Calculated properties

RhCl(CO)2 + AlH(CH3)2 → RhH(CO)2 + Al(CH3)2Cl (gas-phase ligand exchange)
functional: CCSD(T)//ωB97X-D3(BJ)
remark: not checked against measurements; its basis overbinds saddles with such heavy atoms, so the barrier is probably too low
transition-state enthalpy at 298 K (relative to the separated reactants, singlet path, step 2 of 2): -196.4 kJ/mol

InF3 + BH3 → InHF2 + BH2F (gas-phase ligand exchange)
functional: PBE0-D3(BJ)//ωB97X-D3(BJ)
remark: not checked against measurements
transition-state enthalpy at 298 K (relative to the separated reactants, singlet path, step 2 of 2): -136.5 kJ/mol

BBr3 + AlCl3 → BBr2Cl + AlBrCl2 (gas-phase ligand exchange)
functional: PW6B95-D3(BJ)//ωB97X-D3(BJ)
remark: not checked against measurements
transition-state enthalpy at 298 K (relative to the separated reactants, singlet path, step 1 of 2): -27.3 kJ/mol

Rh(CH2CHCH2)3 + AlH(CH3)2 → RhH(CH2CHCH2)2 + Al(CH2CHCH2)(CH3)2 (gas-phase ligand exchange)
functional: r2SCAN-D4//ωB97X-D3(BJ)
remark: not checked against measurements
transition-state enthalpy at 298 K (relative to the separated reactants, singlet path, step 1 of 2): 2.2 kJ/mol

the gas-phase oxidative addition Ni(PF3)3 + SiH4 → NiH(SiH3)(PF3)3
functional: PW6B95-D3(BJ)//ωB97X-D3(BJ)
remark: the same calculation in ωB97M-V missed its lab check on activation energies; part of the path wasn't followed, so the barrier may be higher
transition-state enthalpy at 298 K (relative to the separated reactants, triplet path): 169.2 kJ/mol

the gas-phase silylation WOF4 + Si2H6 → WO(SiH3)F3 + SiH3F
functional: PW6B95-D3(BJ)//ωB97X-D3(BJ)
remark: not checked against measurements; DFT didn't confirm the whole path; part of the path wasn't followed, so the barrier may be higher
transition-state enthalpy at 298 K (relative to the separated reactants, singlet path): 132.3 kJ/mol

the gas-phase reaction RuCp2 + Si(NH2)4 → Ru(NH2)Cp + Si(NH2)3(cyclo[CHCHCHCHCH]), second reactant: a molecular model of an amino group; surface modeled: silicon nitride
functional: r2SCAN-D4//ωB97X-D3(BJ)
remark: not checked against measurements; another of the model's groups binds in the highest saddle, which may lie too low
transition-state enthalpy at 298 K (relative to the separated reactants, singlet path, step 2 of 2): 266.7 kJ/mol

gas-phase oxidative addition of SiH4 to PtCl2(CO) to form PtH(SiH3)Cl2(CO)
functional: ωB97M-V//ωB97X-D3(BJ)
remark: this method missed its lab check on activation energies; part of the path wasn't followed, so the barrier may be higher
transition-state enthalpy at 298 K (relative to the separated reactants, singlet path, step 2 of 2): -102.7 kJ/mol

TiCl4 + Al(CH3)3 → Ti(CH3)Cl3 + Al(CH3)2Cl (gas-phase ligand exchange)
functional: CCSD(T)//ωB97X-D3(BJ)
remark: not checked against measurements; its basis overbinds saddles with such heavy atoms, so the barrier is probably too low
transition-state enthalpy at 298 K (relative to the separated reactants, singlet path, step 2 of 2): -14.2 kJ/mol

gas-phase reaction HfCpCl3 + HOSiH2OSiH2OH → Hf(OSiH2OSiH2OH)Cl3 + CpH, path: direct proton transfer from the second OH; second reactant: a molecular model of a pair of neighbouring silanols; surface modeled: silica
functional: r2SCAN-D4//ωB97X-D3(BJ)
remark: not checked against measurements
transition-state enthalpy at 298 K (relative to the separated reactants, singlet path, step 2 of 2): 7.8 kJ/mol

gas-phase silylation reaction MoO2Cl2 + Si2H6 → MoO2(SiH3)Cl + SiH3Cl
functional: r2SCAN-D4//ωB97X-D3(BJ)
remark: not checked against measurements; DFT didn't confirm the whole path; part of the path wasn't followed, so the barrier may be higher
transition-state enthalpy at 298 K (relative to the separated reactants, singlet path): 135.8 kJ/mol

gas-phase ligand exchange Ir(Me-amd)(CO)2 + BH3 → IrH(CO)2 + BH2N(C(CH3)(NCH3))(CH3), Me-amd: N,N'-dimethylacetamidinate
functional: PBE0-D3(BJ)//ωB97X-D3(BJ)
remark: not checked against measurements
transition-state enthalpy at 298 K (relative to the separated reactants, singlet path, step 2 of 2): -165.0 kJ/mol

NbCl5 + Al(C2H5)3 → Nb(C2H5)Cl4 + Al(C2H5)2Cl (gas-phase ligand exchange)
functional: PW6B95-D3(BJ)//ωB97X-D3(BJ)
remark: not checked against measurements
transition-state enthalpy at 298 K (relative to the separated reactants, singlet path, step 2 of 2): -83.0 kJ/mol

Ti(CH3)Cl3 + AlH3 → TiHCl3 + AlH2(CH3) (gas-phase ligand exchange)
functional: ωB97M-V//ωB97X-D3(BJ)
remark: not checked against measurements; a lower saddle may exist
transition-state enthalpy at 298 K (relative to the separated reactants, singlet path, step 1 of 2): 0.6 kJ/mol

the gas-phase ligand exchange Co(CH2CHCH2)(CO)3 + BH3 → CoH(CO)3 + BH2CH2CHCH2
functional: ωB97M-V//ωB97X-D3(BJ)
remark: not checked against measurements
transition-state enthalpy at 298 K (relative to the separated reactants, singlet path, step 1 of 2): 42.9 kJ/mol

bimolecular gas-phase insertion step SiF2 + MoO2Br2 → MoO2(SiBrF2)Br
functional: PW6B95-D3(BJ)//ωB97X-D3(BJ)
remark: the same calculation in ωB97M-V missed its lab check on activation energies; a lower saddle may exist; part of the path wasn't followed, so the barrier may be higher
transition-state enthalpy at 298 K (relative to the separated reactants, singlet path): -0.3 kJ/mol

the gas-phase reaction WCl5 + Si(OCH3)(OSiH3)3 → W(OSi(OSiH3)3)Cl4 + CH3Cl, second reactant: a molecular model of a methoxy group; surface modeled: silica
functional: PW6B95-D3(BJ)//ωB97X-D3(BJ)
remark: not checked against measurements; strong spin-orbit coupling is left out
transition-state enthalpy at 298 K (relative to the separated reactants, doublet path, step 1 of 2): 62.1 kJ/mol

SiCl4 + AlH(CH3)2 → SiHCl3 + Al(CH3)2Cl (gas-phase ligand exchange)
functional: CCSD(T)//ωB97X-D3(BJ)
remark: not checked against measurements
transition-state enthalpy at 298 K (relative to the separated reactants, singlet path, step 2 of 2): -0.9 kJ/mol

gas-phase ligand exchange Pt(acac)2 + Si2H6 → PtH(acac) + CH3C(O)CHC(CH3)OSiH2SiH3, acac: acetylacetonate
functional: r2SCAN-D4//ωB97X-D3(BJ)
remark: not checked against measurements
transition-state enthalpy at 298 K (relative to the separated reactants, singlet path, step 2 of 2): 32.4 kJ/mol

HfF4 + Al(C2H5)3 → Hf(C2H5)F3 + Al(C2H5)2F (gas-phase ligand exchange)
functional: r2SCAN-D4//ωB97X-D3(BJ)
remark: not checked against measurements; one step's saddle wasn't found in DFT
transition-state enthalpy at 298 K (relative to the separated reactants, singlet path, step 2 of 2): -49.1 kJ/mol

gas-phase ligand exchange CoCp2 + AlCl3 → CoCpCl + AlCpCl2
functional: r2SCAN-D4//ωB97X-D3(BJ)
remark: not checked against measurements; spin-contaminated
transition-state enthalpy at 298 K (relative to the separated reactants, doublet path, step 2 of 2): -12.9 kJ/mol

the gas-phase oxidative addition Pt(CH3)2(CO) + H2 → PtH2(CH3)2(CO)
functional: PBE0-D3(BJ)//ωB97X-D3(BJ)
remark: the same calculation in ωB97M-V missed its lab check on activation energies; strong spin-orbit coupling is left out
transition-state enthalpy at 298 K (relative to the separated reactants, triplet path, step 1 of 2): 168.6 kJ/mol

gas-phase ligand exchange Ru(EtCp)(dmpd) + Al(CH3)3 → Ru(EtCp)(CH3) + Al(dmpd)(CH3)2, dmpd: 2,4-dimethylpentadienyl
functional: PBE0-D3(BJ)//ωB97X-D3(BJ)
remark: not checked against measurements
transition-state enthalpy at 298 K (relative to the separated reactants, singlet path, step 1 of 2): 66.0 kJ/mol

the gas-phase ligand exchange BCl3 + BH3 → BHCl2 + BH2Cl
functional: r2SCAN-D4//ωB97X-D3(BJ)
remark: not checked against measurements
transition-state enthalpy at 298 K (relative to the separated reactants, singlet path, step 1 of 2): -14.9 kJ/mol

Rh(CH2CHCH2)3 + Al(C2H5)3 → Rh(CH2CHCH2)2(C2H5) + Al(CH2CHCH2)(C2H5)2 (gas-phase ligand exchange)
functional: PBE0-D3(BJ)//ωB97X-D3(BJ)
remark: not checked against measurements; DFT didn't confirm the whole path; part of the path wasn't followed, so the barrier may be higher
transition-state enthalpy at 298 K (relative to the separated reactants, singlet path, step 1 of 2): 9.6 kJ/mol

gas-phase oxidative addition Ru(C2H5)Cp(CO) + H2 → RuH2(C2H5)Cp(CO)
functional: PBE0-D3(BJ)//ωB97X-D3(BJ)
remark: the same calculation in ωB97M-V missed its lab check on activation energies; part of the path wasn't followed, so the barrier may be higher; a lower saddle may exist; one step's saddle wasn't found in DFT
transition-state enthalpy at 298 K (relative to the separated reactants, singlet path, step 1 of 2): 58.1 kJ/mol

RhCl3 + BH3 → RhHCl2 + BH2Cl (gas-phase ligand exchange)
functional: PBE0-D3(BJ)//ωB97X-D3(BJ)
remark: not checked against measurements; a ground state's spin is unsure; part of the path wasn't followed, so the barrier may be higher
transition-state enthalpy at 298 K (relative to the separated reactants, singlet path, step 1 of 2): -148.3 kJ/mol

the gas-phase reaction Hf(CH3O)(MeCp)2(CH3) + Si(NH2)4 → Hf(MeCp)2(CH3)(NH2) + Si(NH2)3(OCH3), second reactant: a molecular model of an amino group; surface modeled: silicon nitride
functional: r2SCAN-D4//ωB97X-D3(BJ)
remark: not checked against measurements
transition-state enthalpy at 298 K (relative to the separated reactants, singlet path, step 1 of 2): 7.2 kJ/mol

TiF4 + Al(C2H5)3 → Ti(C2H5)F3 + Al(C2H5)2F (gas-phase ligand exchange)
functional: PBE0-D3(BJ)//ωB97X-D3(BJ)
remark: not checked against measurements
transition-state enthalpy at 298 K (relative to the separated reactants, singlet path, step 2 of 2): -47.6 kJ/mol

gas-phase silylation Rh(acac)(cod) + SiH4 → Rh(SiH3)(cod) + Hacac, Hacac: acetylacetone (enol), acac: acetylacetonate, cod: 1,5-cyclooctadiene
functional: r2SCAN-D4//ωB97X-D3(BJ)
remark: not checked against measurements
transition-state enthalpy at 298 K (relative to the separated reactants, singlet path, step 2 of 2): 87.3 kJ/mol

gas-phase ligand exchange TiCpCl3 + Al(CH3)3 → Ti(CH3)CpCl2 + Al(CH3)2Cl
functional: PBE0-D3(BJ)//ωB97X-D3(BJ)
remark: not checked against measurements
transition-state enthalpy at 298 K (relative to the separated reactants, singlet path, step 2 of 2): 0.3 kJ/mol

gas-phase oxidative addition of H2 to RuH2(PF3)3 to form RuH4(PF3)3
functional: ωB97M-V//ωB97X-D3(BJ)
remark: this method missed its lab check on activation energies
transition-state enthalpy at 298 K (relative to the separated reactants, singlet path, step 2 of 2): -66.5 kJ/mol